DFT results

Cu2CdGeSSe3 (space group Cm), at 1 GPa
functional: HSE12s
calculated smallest direct gap: 1.289 eV

Al5Ta (space group Cm, No. 8)
functional: r²SCAN
density of states within about 0.2 eV of the Fermi level: 0.340 states/eV per atom
Drude plasma energy (mean over directions): 5.905 eV
resistivity times mean free path, ρλ (mean over directions): 11.91 10⁻¹⁶ Ω m²

GaNbO4 (space group P21212, No. 18), constrained to the AlNbO4 lattice
functional: DD-r2SCANH
calculated band gap: 4.2 eV

GeSi2 (space group I41/amd, No. 141), at 1 GPa
functional: GLLB-SC
calculated smallest direct gap: 0.802 eV

Lu2NS (space group P63/mmc)
functional: PET-OMat-S (machine-learned potential)
lowest optical phonon at the zone centre (negative if imaginary): 63.08 cm⁻¹

Cd2CuTi6 (space group Fmmm, No. 69), +1.5% strain applied along the [010] axis
functional: PBEsol
lowest optical phonon at the zone centre (negative if imaginary): 88.47 cm⁻¹

AgNO3 (space group R-3c, No. 167), +1.5% [0001]/[11-20] shear strain
functional: PBEsol
remark: without LO-TO splitting
top optical phonon: 1294 cm⁻¹

NbIr5 (space group Cmmm)
functional: r2SCAN+rVV10
energy of formation: -0.4 eV per atom